Computed values

Q: What does WC give for rhombohedral AsK5LiSb (R3m, no. 160)?
A: The mixing energy relative to K5LiSb2 and K5LiAs2 in the R-3m structure is 3.323 meV per atom.